Computed values

crystal; case; functional; remark; mean travel of the anions relative to the cations [Å]; effective charge of an anion over its travel [e]
polar orthorhombic Hf0.5Zr0.5O2 (space group 29) with cation-site La at 12.5% and compensating O vacancies on 3.12% of the O sublattice; (111) film at +2% biaxial strain, one quasi-random Hf14Zr14La4O62 cell, uniform polarization reversal with oxygen crossing the cation planes, through Pbcm; r2SCAN+rVV10; "the polar phase is strongly distorted; includes an atom's hop to another site"; 0.895; -2.00
polar orthorhombic Hf0.5Zr0.5O2 (space group Pca2_1) with 6.25% of the cations replaced by Y and 6.25% by Ta; (001) film at -2% biaxial strain, one quasi-random Hf14Zr14Y2Ta2O64 cell, uniform polarization reversal with the polar and spacer layers swapping roles; r2SCAN+rVV10; -; 0.599; -2.04
O-deficient orthorhombic Pca2_1 HfO2 with uncompensated vacancies on 3.12% of the O sites; (001) film at +2% biaxial strain, Hf32O62 cell, uniform polarization reversal with oxygen crossing the cation planes, through Pbcm; r2SCAN+rVV10; -; 0.710; -2.11
Si-substituted Pca2₁ Hf0.25Zr0.75O2, 3.12% of cation sites; stress-free, one quasi-random Zr24Hf7SiO64 cell, uniform polarization reversal through the tetragonal structure; r2SCAN+rVV10; -; 0.515; -1.95
polar orthorhombic (Pca21) Hf0.5Zr0.5O2 with La on 6.25% of the cation sites and H on 3.12% of the anion sites; stress-free, one quasi-random Hf15Zr15La2O62H2 cell, uniform polarization reversal through the tetragonal structure; r2SCAN+rVV10; -; 0.544; -1.89
polar orthorhombic Hf0.5Zr0.5O2 (space group 29) with cation-site Er at 6.25% and compensating O vacancies on 1.56% of the O sublattice; (111) film at -2% biaxial strain, one quasi-random Hf15Zr15Er2O63 cell, uniform polarization reversal through the tetragonal structure; r2SCAN+rVV10; -; 0.558; -1.97
polar orthorhombic (Pca21) ZrO2 with Ba on 3.12% of the cation sites and Ta on 6.25% of the cation sites; stress-free, one quasi-random Zr29Ta2BaO64 cell, uniform polarization reversal with the polar and spacer layers swapping roles; r2SCAN+rVV10; -; 0.579; -1.97
polar orthorhombic (Pca21) Hf0.5Zr0.5O2 with La on 6.25% of the cation sites, Ce on 3.12% of the cation sites and compensating vacancies on 1.56% of the O sites; stress-free, one quasi-random Zr15Hf14La2CeO63 cell, uniform polarization reversal with the polar and spacer layers swapping roles; r2SCAN+rVV10; -; 0.499; -1.96
polar orthorhombic (Pca21) HfO2 with N on 3.12% of the anion sites and compensating vacancies on 1.56% of the O sites; (001) film at -2% biaxial strain, Hf32O61N2 cell, uniform polarization reversal with the polar and spacer layers swapping roles; r2SCAN+rVV10; -; 0.577; -2.05
polar orthorhombic Hf0.5Zr0.5O2 (space group Pca2_1) with 12.5% of the cations replaced by Y and 6.25% by W; stress-free, one quasi-random Hf13Zr13Y4W2O64 cell, uniform polarization reversal with oxygen crossing the cation planes, through Pbcm; r2SCAN+rVV10; -; 0.736; -2.04
polar orthorhombic Hf0.5Zr0.5O2 (space group Pca2_1) with 6.25% of the cations replaced by Zn and 6.25% by W; stress-free, one quasi-random Hf14Zr14Zn2W2O64 cell, uniform polarization reversal with the polar and spacer layers swapping roles; r2SCAN+rVV10; -; 0.554; -1.99
w-ZnO:Cd with Cd at 8.33% of cation sites; (0001) film at 0% biaxial strain, one quasi-random Zn44Cd4O48 cell, uniform polarization reversal through the layered hexagonal structure; r2SCAN+rVV10; -; 1.252; -2.00
polar orthorhombic (Pca21) ZrO2 with La on 6.25% of the cation sites and compensating vacancies on 1.56% of the O sites; (111) film at -1% biaxial strain, one quasi-random Zr30La2O63 cell, uniform polarization reversal with oxygen crossing the cation planes, through Pbcm; r2SCAN+rVV10; -; 0.688; -2.02
polar orthorhombic Hf0.5Zr0.5O2 (space group 29) with cation-site Mg at 6.25% and compensating O vacancies on 3.12% of the O sublattice; (001) film at -2% biaxial strain, one quasi-random Hf15Zr15Mg2O62 cell, uniform polarization reversal through the tetragonal structure; r2SCAN+rVV10; -; 0.504; -2.05